Simulation summary

Q: What does PBE0-D3(BJ)/SMD//B3LYP-D4 with 12 explicit outer waters give for the loss of H⁺ from the neutral complex [Rh(OH)3(H2O)3] to give [Rh(OH)4(H2O)2]⁻ in water (remark: the same calculation in ωB97M-V/SMD missed its lab check; the method's mean absolute error on like measurements is 2.2 log units)?
A: The pKa at 25 °C is 7.7.

Q: What does ωB97M-V/C-PCM//B3LYP-D4 with no outer waters and a literature proton hydration energy give for the aqueous equilibrium [Co(NH3)2(H2O)4]²⁺ ⇌ [Co(NH3)2(OH)(H2O)3]⁺ + H⁺ (remark: the same calculation in ωB97M-V/SMD missed its lab check)?
A: The pKa at 25 °C is 9.3.

Q: What does ωB97M-V/SMD//B3LYP-D4 with no outer waters and a literature proton hydration energy give for the formation of [Ru(C2O4)(H2O)4]⁺(aq) from [Ru(C2HO4)(H2O)5]²⁺(aq) with release of H⁺ and H2O into solution (ligand, in any protonation state: oxalate) (remark: this method missed its lab check; the method's mean absolute error on like measurements is 4.1 log units)?
A: The pKa at 25 °C is -10.6 and the standard Gibbs energy of reaction at 25 °C is -60.5 kJ/mol.

Task: estimate the PBE0-D3(BJ)/SMD//B3LYP-D4 with 12 explicit outer waters result for the aqueous equilibrium [SrCl(H2O)7]⁺ ⇌ [SrCl(OH)(H2O)5] + H2O + H⁺ (remark: the same calculation in ωB97M-V/SMD missed its lab check; the method's mean absolute error on like measurements is 2.2 log units).
Answer: pKa at 25 °C 12.5

Task: estimate the LC-ωPBE-D3(BJ)/SMD//B3LYP-D4 with no outer waters and a literature proton hydration energy result for the formation of [Zn(NH3)2(OH)(H2O)2]⁺(aq) from [Zn(NH3)2(H2O)4]²⁺(aq) with release of H⁺ and H2O into solution (remark: the same calculation in ωB97M-V/SMD missed its lab check; the method's mean absolute error on like measurements is 4.1 log units).
Answer: pKa at 25 °C 7.0

Task: estimate the ωB97M-V/C-PCM//B3LYP-D4 with no outer waters and a literature proton hydration energy result for the deprotonation of aqueous [Sn(OH)(H2O)5]³⁺ to give [Sn(OH)2(H2O)4]²⁺ and H⁺ (remark: the same calculation in ωB97M-V/SMD missed its lab check).
Answer: pKa at 25 °C -24.4

Q: What does ωB97M-V/SMD//B3LYP-D4 with 12 explicit outer waters give for [Ru(C3H4N2)(H2O)5]2+ = [Ru(C3H4N2)(OH)(H2O)4]+ + H+ (aqueous) (ligand, in any protonation state: pyrazole) (remark: this method missed its lab check; the method's mean absolute error on like measurements is 1.6 log units)?
A: The pKa at 25 °C is 8.5 and the standard Gibbs energy of reaction at 25 °C is 48.3 kJ/mol.

Task: estimate the ωB97M-V/C-PCM//B3LYP-D4 with no outer waters and a literature proton hydration energy result for the deprotonation of aqueous [Au(NH3)3(H2O)]³⁺ to give [Au(NH3)3(OH)]²⁺ and H⁺ (remark: the same calculation in ωB97M-V/SMD missed its lab check).
Answer: pKa at 25 °C -18.0

Task: estimate the ωB97M-V/SMD//B3LYP-D4 with 12 explicit outer waters result for the aqueous equilibrium [Sb(OH)4(H2O)2]⁺ ⇌ [Sb(OH)5(H2O)] + H⁺ (remark: this method missed its lab check; the method's mean absolute error on like measurements is 1.6 log units).
Answer: pKa at 25 °C -0.5 and standard Gibbs energy of reaction at 25 °C -2.9 kJ/mol

Q: What does ωB97M-V/C-PCM//B3LYP-D4 with no outer waters and a literature proton hydration energy give for the deprotonation of aqueous [Ga(C6H5N3)(H2O)5]³⁺ to give [Ga(C6H5N3)(OH)(H2O)4]²⁺ and H⁺ (ligand, in any protonation state: benzotriazole) (remark: the same calculation in ωB97M-V/SMD missed its lab check)?
A: The pKa at 25 °C is -11.5.

Task: estimate the ωB97M-V/SMD//B3LYP-D4 with 12 explicit outer waters result for the aqueous equilibrium [Zr(C2H3O2)(OH)3(H2O)2] ⇌ [Zr(C2H3O2)(OH)4(H2O)]⁻ + H⁺ (ligand, in any protonation state: acetate) (remark: this method missed its lab check; the method's mean absolute error on like measurements is 1.6 log units).
Answer: pKa at 25 °C 7.2 and standard Gibbs energy of reaction at 25 °C 41.2 kJ/mol

Q: What does ωB97M-V/SMD//B3LYP-D4 with no outer waters and a literature proton hydration energy give for the acid dissociation [TaF2(OH)4]⁻ ⇌ [TaOF2(OH)3]²⁻ + H⁺ in aqueous solution (remark: this method missed its lab check; the method's mean absolute error on like measurements is 4.1 log units)?
A: The pKa at 25 °C is 9.9 and the standard Gibbs energy of reaction at 25 °C is 56.4 kJ/mol.

Q: What does DLPNO-CCSD(T)/CBS//B3LYP-D4 plus ωB97M-V/SMD solvation with no outer waters and a literature proton hydration energy give for the acid dissociation [PtCl3(H2O)]⁻ ⇌ [PtCl3(OH)]²⁻ + H⁺ in aqueous solution (remark: the same calculation in ωB97M-V/SMD missed its lab check; the method's mean absolute error on like measurements is 4.4 log units)?
A: The pKa at 25 °C is 10.7.

Task: estimate the ωB97M-V/SMD//B3LYP-D4 with 12 explicit outer waters result for the aqueous equilibrium [Ga(NH2OH)(H2O)5]³⁺ ⇌ [Ga(NH2OH)(OH)(H2O)4]²⁺ + H⁺ (ligand, in any protonation state: hydroxylamine) (remark: this method missed its lab check; the method's mean absolute error on like measurements is 1.6 log units).
Answer: pKa at 25 °C 1.3 and standard Gibbs energy of reaction at 25 °C 7.7 kJ/mol

Task: estimate the LC-ωPBE-D3(BJ)/SMD//B3LYP-D4 with no outer waters and a literature proton hydration energy result for [MnF(H2O)5]2+ = [MnF(OH)(H2O)4]+ + H+ (aqueous) (remark: the same calculation in ωB97M-V/SMD missed its lab check; the method's mean absolute error on like measurements is 4.1 log units).
Answer: pKa at 25 °C -4.4

Q: What does LC-ωPBE-D3(BJ)/SMD//B3LYP-D4 with no outer waters and a literature proton hydration energy give for the aqueous equilibrium [La(H2O)9]³⁺ ⇌ [La(OH)(H2O)7]²⁺ + H2O + H⁺ (remark: the same calculation in ωB97M-V/SMD missed its lab check; the method's mean absolute error on like measurements is 4.1 log units)?
A: The pKa at 25 °C is 12.1.

Task: estimate the ωB97M-V/C-PCM//B3LYP-D4 with no outer waters and a literature proton hydration energy result for the aqueous equilibrium C3H11N2⁺ ⇌ C3H10N2 + H⁺ (ligand, in any protonation state: 1,3-diaminopropane) (remark: the same calculation in ωB97M-V/SMD missed its lab check).
Answer: pKa at 25 °C 9.3

Task: estimate the r2SCAN-D4/SMD//B3LYP-D4 with 12 explicit outer waters result for the deprotonation of aqueous [In(NH2OH)(H2O)5]³⁺ to give [In(NH2OH)(OH)(H2O)4]²⁺ and H⁺ (ligand, in any protonation state: hydroxylamine) (remark: the same calculation in ωB97M-V/SMD missed its lab check; the method's mean absolute error on like measurements is 2.6 log units).
Answer: pKa at 25 °C 1.0

Task: estimate the r2SCAN-D4/SMD//B3LYP-D4 with 12 explicit outer waters result for [Cu(C2H7NO)(H2O)]⁺(aq) = [Cu(C2H7NO)(OH)](aq) + H⁺(aq) (ligand, in any protonation state: ethanolamine) (remark: the same calculation in ωB97M-V/SMD missed its lab check; the method's mean absolute error on like measurements is 2.6 log units).
Answer: pKa at 25 °C 3.8

Q: What does r2SCAN-D4/SMD//B3LYP-D4 with 12 explicit outer waters give for the aqueous equilibrium [MoO2(O2)(H2O)2] ⇌ [MoO2(O2)(OH)]⁻ + H2O + H⁺ (ligand, in any protonation state: peroxide) (remark: the same calculation in ωB97M-V/SMD missed its lab check; the method's mean absolute error on like measurements is 2.6 log units)?
A: The pKa at 25 °C is 1.9.

Task: estimate the PBE0-D3(BJ)/SMD//B3LYP-D4 with 12 explicit outer waters result for the aqueous deprotonation with ligand loss [Zn(HO2)(H2O)5]⁺ → [Zn(HO2)(OH)(H2O)3] + H2O + H⁺ (ligand, in any protonation state: peroxide) (remark: the same calculation in ωB97M-V/SMD missed its lab check; the method's mean absolute error on like measurements is 2.2 log units).
Answer: pKa at 25 °C 7.1

Q: What does ωB97M-V/SMD//B3LYP-D4 with 12 explicit outer waters give for the aqueous equilibrium [Sn(C3H4N2)(H2O)3]²⁺ ⇌ [Sn(C3H4N2)(OH)(H2O)]⁺ + H2O + H⁺ (ligand, in any protonation state: imidazole) (remark: this method missed its lab check; the method's mean absolute error on like measurements is 1.6 log units)?
A: The pKa at 25 °C is 0.0 and the standard Gibbs energy of reaction at 25 °C is -0.1 kJ/mol.

Task: estimate the ωB97M-V/C-PCM//B3LYP-D4 with no outer waters and a literature proton hydration energy result for the aqueous equilibrium [Sb(C2H4NO2)(OH)2(H2O)] ⇌ [Sb(C2H4NO2)(OH)3]⁻ + H⁺ (ligand, in any protonation state: glycinate) (remark: the same calculation in ωB97M-V/SMD missed its lab check).
Answer: pKa at 25 °C 9.8

Task: estimate the PBE0-D3(BJ)/SMD//B3LYP-D4 with no outer waters and a literature proton hydration energy result for the aqueous equilibrium [Cu(C2H8N2)(H2O)3]²⁺ ⇌ [Cu(C2H8N2)(OH)(H2O)2]⁺ + H⁺ (ligand, in any protonation state: ethylenediamine) (remark: the same calculation in ωB97M-V/SMD missed its lab check; the method's mean absolute error on like measurements is 4.1 log units).
Answer: pKa at 25 °C 8.4

Task: estimate the ωB97M-V/C-PCM//B3LYP-D4 with no outer waters and a literature proton hydration energy result for [MoO(OH)(H2O)4]2+ = [MoO(OH)2(H2O)3]+ + H+ (aqueous) (remark: the same calculation in ωB97M-V/SMD missed its lab check).
Answer: pKa at 25 °C -14.9

Q: What does PBE0-D3(BJ)/SMD//B3LYP-D4 with 12 explicit outer waters give for the aqueous equilibrium [Pb(NH2OH)(H2O)5]²⁺ ⇌ [Pb(NH2OH)(OH)(H2O)2]⁺ + 2 H2O + H⁺ (ligand, in any protonation state: hydroxylamine) (remark: the same calculation in ωB97M-V/SMD missed its lab check; the method's mean absolute error on like measurements is 2.2 log units)?
A: The pKa at 25 °C is 6.3.

Q: What does ωB97M-V/C-PCM//B3LYP-D4 with no outer waters and a literature proton hydration energy give for the loss of H⁺ from the neutral complex [Ta(C2H3O2)(OH)4(H2O)] to give [Ta(C2H3O2)(OH)5]⁻ in water (ligand, in any protonation state: acetate) (remark: the same calculation in ωB97M-V/SMD missed its lab check)?
A: The pKa at 25 °C is 4.4.

Q: What does PBE0-D3(BJ)/SMD//B3LYP-D4 with 12 explicit outer waters give for the aqueous deprotonation with ligand loss [Ba(OH)(H2O)7]⁺ → [Ba(OH)2(H2O)5] + H2O + H⁺ (remark: the same calculation in ωB97M-V/SMD missed its lab check; the method's mean absolute error on like measurements is 2.2 log units)?
A: The pKa at 25 °C is 14.0.

Q: What does r2SCAN-D4/SMD//B3LYP-D4 with no outer waters and a literature proton hydration energy give for the aqueous equilibrium H2CO3 ⇌ HCO3⁻ + H⁺ (ligand, in any protonation state: carbonate) (remark: the same calculation in ωB97M-V/SMD missed its lab check; the method's mean absolute error on like measurements is 3.4 log units)?
A: The pKa at 25 °C is 3.5.

Q: What does LC-ωPBE-D3(BJ)/SMD//B3LYP-D4 with no outer waters and a literature proton hydration energy give for [Pd(H2O)4]2+ = [Pd(OH)(H2O)3]+ + H+ (aqueous) (remark: the same calculation in ωB97M-V/SMD missed its lab check; the method's mean absolute error on like measurements is 4.1 log units)?
A: The pKa at 25 °C is 0.4.

Q: What does r2SCAN-D4/SMD//B3LYP-D4 with no outer waters and a literature proton hydration energy give for the aqueous equilibrium [ZnF3(H2O)2]⁻ ⇌ [ZnF3(OH)]²⁻ + H2O + H⁺ (remark: the same calculation in ωB97M-V/SMD missed its lab check; the method's mean absolute error on like measurements is 4.0 log units)?
A: The pKa at 25 °C is 11.3.

Q: What does ωB97M-V/SMD//B3LYP-D4 with no outer waters and a literature proton hydration energy give for the equilibrium C4H5O6⁻(aq) ⇌ C4H4O6²⁻(aq) + H⁺(aq) (ligand, in any protonation state: L-tartrate) (remark: this method missed its lab check; the method's mean absolute error on like measurements is 3.0 log units)?
A: The pKa at 25 °C is 4.0 and the standard Gibbs energy of reaction at 25 °C is 22.9 kJ/mol.